First-principles data

At the optB88-vdW//rev-vdW-DF2 level, the reaction SiH4* → SiH3* + H* on Si-terminated tetragonal WSi2(112) precovered with 14.5 O per nm² (1.24 nm² cell) (remark: the same calculation in rev-vdW-DF2 missed its lab check on clean surfaces' barriers; the surface itself rearranges; the layer has a lower arrangement that the search missed; the barrier may be too high, as the path starts above the reactants' lowest state; the layer rearranges into a higher form than its reference, and a lower one may exist; may include a further rebuilding of the surface) shows an activation barrier from the adsorbed reactant of 2.37 eV.
According to r²SCAN+rVV10 on r²SCAN geometries, strontium interstitial in amorphous Si₂N₂O (Fermi level at mid-gap) (remark: not checked against measurements; a learned potential made the glass; no lower charge was tried; the guest binds to a flaw of the glass in some cells) has a most stable charge state of 0.00 e.
According to r²SCAN + Kubo-Greenwood on PBEsol geometries, a random distribution of Mg on the Al sublattice of nickel monoaluminide (NiAl) (Pm3̄m) (11.8 per 100 lattice sites, or 24% of the Al sites, atoms at rest, averaged over directions) has a residual resistivity of 6.4 μΩ cm and a residual resistivity per defect concentration of 0.54 μΩ cm per % of sites.
According to r²SCAN-D4//ωB97X-D3(BJ), the gas-phase dissociative ionization e⁻ + Cu(nacnac)(CNMe) → Cu(CNMe) + nacnac⁺ (rearranged) + 2 e⁻ (CNMe: methyl isocyanide, nacnac: N,N'-dimethyl-2,4-pentanediiminato) (remark: not checked against measurements) has a thermochemical threshold energy at 0 K of 8.95 eV.
According to HSE06 (relaxed in HSE06), an O vacancy in amorphous In-Ga-Sn-Zn oxide (In:Ga:Sn:Zn = 2:1:1:2) (remark: a learned potential made the glass; probably too shallow; leaves out levels buried in the valence band; some of its traps are shallow in r2SCAN, and may ionise in a larger cell) has a standard deviation over sites of the filled Kohn-Sham defect level (charge 0) of 0.25 eV.
At the DFT-HSE06 level, interstitial O near the Al₂O₃/Ge(001) interface (1.5 Å into the Ge from interface 2, the lower (001) face of Ge against Al2O3, bonded to 2 Ge at charge 0, bonded to 1 Al + 2 Ge at charge -2) (remark: one site in one model; one charge is only metastable; not converged with the cell's size; this method missed its lab check; includes rebonding) shows a vertical level above valence band of Ge (charge -1 to 0) of -0.12 eV, a relaxation energy after the vertical transition (charge -1 to 0) of 1.36 eV and a mass-weighted displacement ΔQ between the charge states (0/-1) of 12.4 amu^½ Å.
At the HSE06 on r²SCAN geometries level, an O atom (bonded to 1 In, 2 Ga and 1 Zn; 2.94 Å from the defect) at an O vacancy (charge 0; the missing O was bonded to 1 In and 2 Ga; nearest metals Ga at 1.5 Å, Ga at 1.6 Å, In at 2.3 Å, Zn at 2.9 Å and Zn at 2.9 Å) in amorphous indium gallium zinc oxide with an atomic ratio of In:Ga:Zn = 1:2:1 (remark: such values missed their lab check; a learned potential made the glass) shows a quadrupole coupling C_Q of ¹⁷O of 3.44 MHz.
At the r²SCAN molecular dynamics level, the recoil ejection of NH3 from the surface of initially bare β-Si3N4(10-10), then modified (added HF: 6.8 per nm²) (kick along the outward normal to the group NH3 as a whole, which has no covalent bonds to the surface and whose N lies 0.69 Å below the highest atom, 1.32 nm² cell at 0 K, one trajectory after a recoil of 0.4899 eV) (remark: may be off, as the trajectory didn't conserve energy well) shows a magnetic moment within the NH3's atomic spheres (at 22.3 fs) of 0.00 μB and a magnetic moment within the NH3's atomic spheres (at 47.8 fs) of 0.00 μB.
According to harmonic transition-state theory on rev-vdW-DF2, the reaction Ru(CH3C(O)CHC(CH2)O)(acac)(CO)2* → Ru(acac)(CO)2* + CH3C(O)CHC(CH2)O* on Ru(0001) (acac: acetylacetonate) (remark: this method missed its lab check on barriers; a ligand is bound by another atom than usual; the barrier may be far too high, as the top wasn't joined to the reactant; no saddle, as the path falls straight to the products) has a log10 of the backward rate constant in s⁻¹ (300 °C, per site at unit coverages) of 3.7.
According to RPBE, (011) twin-boundary diffusion of interstitial N in C54 TiSi₂ (with a the shortest axis and c the longest) (remark: not checked against measurements) has a migration barrier (along [100]) of 0.91 eV, a migration barrier (along [01-1]) of 0.84 eV, a migration barrier in the easiest direction minus the bulk's of 0.02 eV and a migration barrier in the easiest direction minus the bulk's, plus the segregation energy of -0.26 eV.
According to LAK on r²SCAN geometries, the O atom (of those within 4 Å) whose 1s level changes most at interstitial H (charge -1) in amorphous InGaO_x (In/Ga = 2/1) (remark: such values missed their lab check; a learned potential made the glass; some sites aren't minima in HSE06; some sites include a lasting rearrangement of the glass; most sites probably have a lower form) has a size of the quadrupole coupling C_Q of ¹⁷O (mean over 32 sites) of 3.68 MHz, a size of the quadrupole coupling C_Q of ¹⁷O (lowest of 32 sites) of 1.59 MHz, a size of the quadrupole coupling C_Q of ¹⁷O (highest of 32 sites) of 6.33 MHz, a scatter (1σ) of the size of the quadrupole coupling C_Q of ¹⁷O (over 32 sites) of 1.31 MHz, a size of the quadrupole coupling C_Q of ¹⁷O (mean over the 10 sites where it's bonded to 2 In and 1 Ga) of 4.38 MHz and a size of the quadrupole coupling C_Q of ¹⁷O (mean over the 3 sites where it's bonded to 2 In and 2 Ga) of 2.22 MHz.
At the DFT-HSE06 level, interstitial C in bixbyite In2O3 (Ia-3) (charge +4) shows an on-site force constant of C (softest direction) of 23.8 eV/Å², an on-site force constant of C (intermediate direction) of 76.7 eV/Å² and an on-site force constant of C (stiffest direction) of 80.3 eV/Å².
At the rev-vdW-DF2//r²SCAN+rVV10 level, SiH(NMe2)3 adsorbed on Si0.5Ge0.5(100), with OH on each dimer's Si and H on its Ge, on alternate sides of the row (coverage 0.82 per nm², intact) (remark: not checked against measurements; one random arrangement of the alloy) shows an adsorption energy (negative if bound) of -0.79 eV.
At the DFT-r2SCAN level, Mg on Zn's site next to Si on Zn's site in wurtzite ZnO (P63mc) (charge +2, Cs symmetry, local vibrational mode: the 9th highest of 9 found about its light atoms, in a phonon gap) (remark: its lab check passed, but had no case like this; further local modes may be missing) shows an isotope shift of the harmonic wavenumber (²⁶Mg in place of ²⁴Mg at the defect's Mg) of -1.9 cm-1.
At the ωB97M-V/SMD//B3LYP-D4 level, the aqueous cleavage of the Si-N bond of Si(NH2)3-NH2 (a cluster model of silicon nitride) by F⁻ (1 further explicit water, etchant at 1 mol/L, associative path) (remark: this method missed its lab check; with so few waters the separated reactants lie too high, so the etchant seems too reactive) shows a Gibbs energy of the reactant complex relative to the separated reactants (25 °C) of 19.3 kJ/mol, a Gibbs energy of the first transition state relative to the separated reactants (Si-F forms, 25 °C) of 46.5 kJ/mol, a Gibbs energy of the first intermediate relative to the separated reactants (adduct, 25 °C) of 27.6 kJ/mol, a Gibbs energy of the second transition state relative to the separated reactants (H transfer, 25 °C) of 30.3 kJ/mol, a Gibbs energy of the second intermediate relative to the separated reactants (adduct, 25 °C) of 27.2 kJ/mol and a Gibbs energy of the third transition state relative to the separated reactants (Si-N breaks, 25 °C) of 54.5 kJ/mol.
At the rev-vdW-DF2 level, an ordered monolayer of the thiol C12H23F3S (R-SH → RS* + ½ H2, R = 12,12,12-trifluorododecyl) on bare Ag(111) (3.97 molecules per nm², 2 per cell) (remark: this kind of calculation missed its lab check; without the metal adatoms that real thiolates bind) shows a monolayer thickness (from the uncoated surface's top atom to the molecules', not counting H) of 13.6 Å.
At the ωB97X-D3(BJ) level, the transition state of the gas-phase addition WOF4 + HBr → W(OH)BrF4 (singlet path) shows a magnitude of the imaginary frequency of 1046 cm-1 and a total Hirshfeld charge on the first reactant's atoms of -0.09 e.
According to harmonic transition-state theory on rev-vdW-DF2, *NH₃ → *NH₂ + *H on CO*-precovered Mo(321), 9.0 CO* nm⁻² (1.11 nm² cell) (remark: this method missed its lab check on clean surfaces' barriers; the layer has a lower arrangement that the search missed; the search may have missed a lower arrangement of the layer; any barrier to entering the layer is left out) has a log10 of the reaction probability per collision from the gas (300 °C, if the layer doesn't block it) of -1.2.
According to r²SCAN+rVV10 on r²SCAN geometries, one impact of a neutral 50 eV Ar atom on bare Cu(111) plus 9.1 Cl/nm² (incident along the normal, aimed at a point 0.1 Å from the highest atom, which is Cl, on a line that passes 0.11 Å from Cl 1.6 Å above the top and 1.10 Å from Cu 0.4 Å below the top, slab at 0 K, at the moment of the greatest force on the projectile) (remark: not checked against measurements; one trajectory, not a mean) has a potential energy (relative to the slab at rest and the projectile far away) of 24.74 eV.
According to RPBE on r²SCAN geometries, hafnium diffusion by exchange with a vacancy in zirconium boride (ZrB₂) (P6/mmm) (on Zr's site, paired with a vacancy of Zr, rich limits set by the pure elements or spontaneous vacancies, ignoring other compounds) (remark: the same calculation in r2SCAN missed its lab check; may not be converged with the cell's size; diffusion in real samples may be far faster) has an activation energy of diffusion with equilibrium vacancies (Zr-rich) of 10.98 eV and an activation energy of diffusion with equilibrium vacancies (B-rich) of 7.99 eV.
At the LAK on r²SCAN geometries level, a Zn atom (bonded to 3 O and 1 H; to 4 O without the defect; 1.67 Å from the defect) at interstitial H (charge -1; as H on metal; nearest metals Zn at 1.6 Å, Zn at 1.7 Å, Zn at 2.8 Å, Zn at 3.1 Å and Zn at 3.2 Å) in amorphous Ga-Zn oxide (Ga:Zn = 1:5) (remark: such values missed their lab check; a learned potential made the glass; usually not the lowest form at this charge; includes a lasting rearrangement of the glass) shows a quadrupole coupling C_Q of ⁶⁷Zn of 25.3 MHz.
At the r²SCAN+rVV10 on rev-vdW-DF2 geometries level, an ordered monolayer of the thiol C12H26S (R-SH → RS* + ½ H2, R = dodecyl) on clean RuAl(110) (5.32 molecules per nm², 2 per cell) (remark: this kind of calculation missed its lab check; r2SCAN+rVV10's magnetism here may be an artefact; such changes were mostly too negative) shows a change in work function on coating of -1.45 eV.
According to r²SCAN+rVV10, an unsupported (100) thin film of β-phase (C2/m) Ga₂O₃ with a thickness of 6 cation layers (indexed on a 12.2 × 3.0 × 5.8 Å cell, 2×1 cell, bare, doped with 1 In for Ga per 35 Å² cell, dopants in the middle layers) (remark: not checked against measurements) has a mean change on doping in the bond vectors of cation layer 1 (counted from the surface, mean of both faces) of 0.01 Å, a mean change on doping in the bond vectors of cation layer 2 (counted from the surface, mean of both faces) of 0.03 Å and a mean change on doping in the bond vectors of cation layer 3 (counted from the surface, mean of both faces) of 0.07 Å.
At the rev-vdW-DF2 level, the band of the bend of OH bonded to Si (mixed with the Si-O stretch of OH bonded to Si; motion of the slab's own bonds; the lower in wavenumber of 2 such; 2 modes per cell) at the reacting site before the step Zn-O-H* + HfCl4 → Zn-O-HfCl3* + HCl (earlier: ZnMe2 binds at O-H and loses Me as CH4, then H2O replaces the grafted group's Me with OH, releasing CH4) on hydroxylated (101) face of α-cristobalite SiO₂ with 4.9 OH nm⁻² present as single silanols (1.6 nm² cell) (remark: not checked against measurements) shows an infrared intensity (per cell, field normal to the surface) of 13 km/mol.
According to harmonic transition-state theory on RPBE//rev-vdW-DF2, Al(CH₃)₂Cl* + ZrBr₄* → Al(CH₃)₂BrCl* + ZrBr₃* over Al-terminated ZrAl₃(110) in the D0_23 structure (remark: the saddle is only one stage's, and another may be higher; a much lower path may exist; DFT didn't follow the whole path) has a log10 of the forward rate constant in s⁻¹ (200 °C, per site at unit coverages) of -5.8, a log10 of the forward rate constant in s⁻¹ (300 °C, per site at unit coverages) of -2.4, a log10 of the forward rate constant in s⁻¹ (400 °C, per site at unit coverages) of -0.1 and a log10 of the backward rate constant in s⁻¹ (300 °C, per site at unit coverages) of 0.1.
According to HSE06 on r²SCAN+rVV10 geometries, polar orthorhombic Hf₀.₅Zr₀.₅O₂ (space group 29) with cation-site Gd at 12.5% and compensating O vacancies on 3.12% of the O sublattice ((111) film at +2% biaxial strain, one quasi-random Hf14Zr14Gd4O62 cell, uniform polarization reversal with oxygen crossing the cation planes, through Pbcm) (remark: not checked against measurements; the polar phase is strongly distorted) has a switching barrier of 202.9 meV per formula unit.
At the DFT (LDA) level, polar orthorhombic HfO₂ (space group 29) with cation-site Ho at 12.5% and compensating O vacancies on 3.12% of the O sublattice (stress-free, one quasi-random Hf28Ho4O62 cell) (remark: not checked against measurements) shows a mean optical permittivity of 5.01.
According to TASK, interstitial oxygen near the interface between amorphous HfO₂ and the underlying amorphous Al₂O₃ (3.2 Å into the amorphous HfO2 from interface 2, bonded to 1 Al + 1 Hf + 1 O at charge +2, bonded to 1 Al + 2 Hf at charge -2) (remark: one site in one model; a metastable level in HSE06; the glass itself may hold the carrier; its depth differs with its charge; the same calculation in HSE06 missed its lab check) has a transition level above valence band of amorphous HfO2 (-1/-2) of 0.61 eV.
According to rev-vdW-DF2//r²SCAN+rVV10, the reaction 1/2 S2(g) → S(surface) on initially clean Rh(111) after adsorption of 4.0 S atoms per nm² (0.75 nm² cell) (remark: r2SCAN+rVV10 missed its lab check; r2SCAN+rVV10's magnetism here may be an artefact) has a mean reaction energy (from zero up to this coverage) of -3.08 eV and a mean reaction energy (from 1.3 per nm² up to this coverage) of -3.05 eV.
At the PBEsol on r²SCAN geometries level, Sn migration by the interstitial mechanism in MoN (Pnma) (axes b < c < a) (remark: not checked against measurements; the perfect host can distort, which makes this less sure) shows a migration barrier (along [010]) of 3.11 eV, a migration barrier (in all three dimensions) of 3.56 eV and a solution energy at the highest saddle (against bulk Sn) of 14.10 eV.
At the DFT-r2SCAN level, interstitial H in amorphous In-Sn oxide (In:Sn = 5:1) (155-atom sample no. 2) (remark: a learned potential made the glass; not checked against measurements; the RPA puts such levels lower in energy; corrected for the glass's own relaxation; the trap may ionise in a larger cell) shows a transition level below conduction band (+1/-1, between each charge's most stable site) of -1.32 eV.
At the RPBE on r²SCAN+rVV10 geometries level, lone yttrium atom on a free-standing one-layer 1T-PtS₂ membrane with two S vacancies, one in each face and as near each other as possible (remark: not checked against measurements; the empty opening is metastable; a trap on the path costs more to leave; leaving the opening costs more) shows a barrier to pass through the sheet from where it lands of 1.28 eV.